Simulation summary

Q: What does rev-vdW-DF2 give for BiTeS4 [P2/m]?
A: The density is 5.22 g/cc, the energy relative to competing phases is 136 meV per atom and the total DOS at the Fermi energy is 0.62 per eV per atom.